When Cs$_2$O$_8$IBr [I$\bar{4}$m2] (+1% biaxial strain in the (001) plane) is calculated with LDA, the energy relative to the unstrained structure is 0.557 meV per atom and the average in-plane stress (tensile positive) is 0.438 GPa.